* pilsenite (Bi4Te3) in R-3m, (10-14) surface, ending in half a plane of Te over Bi: r2SCAN+rVV10 shift of the outer Te atoms toward the vacuum, relative to the slab midplane 0.02 Å
* monoclinic Ag2CdSiSe2S2 in No. 5, silver vacancy diffusion, ion charge: 1, path: the easiest: HSE06 on a learned potential's paths E_m 0.43 eV